| Formula | Space group | Functional | Lightness (L*) | a* (CIELAB colour) | Yellowness (b*) | C* (CIELAB color) |
|---|---|---|---|---|---|---|
| Ca2TiRh4As3 | P-4m2 | DFT-r2SCAN | 75 | 2 | 2 | 2 |
| Y2IrAu | P4/mmm | DFT-r2SCAN | 69 | 2 | 6 | 7 |
| Sc2RuAl3 | R-3m | DFT-r2SCAN | 77 | 3 | 2 | 3 |
| Rh3Ir2Cu | P4/mmm | DFT-r2SCAN | 91 | -1 | 3 | 4 |
| LaRh2SnP | P4/nmm | DFT-r2SCAN | 73 | 1 | 1 | 1 |
| Ba2AgTe | Cmcm | r2SCAN+rVV10 | 52 | 16 | -4 | 16 |
| La2MgZn4Si3 | P-4m2 | DFT-r2SCAN | 78 | -1 | -2 | 2 |
| Y3ScMg12 | P4/mmm | DFT-r2SCAN | 77 | 4 | 5 | 6 |
| YCu5Ga2 | Immm | DFT-r2SCAN | 85 | 3 | 18 | 19 |
| La2Rh | Cmcm | DFT-r2SCAN | 76 | 3 | 1 | 3 |
| Ti4ZnSiN2 | P-6m2 | DFT-r2SCAN | 77 | 0.00 | 2 | 2 |
| Sc6Ga2ON | Fm-3m | DFT-r2SCAN | 76 | 3 | -4 | 5 |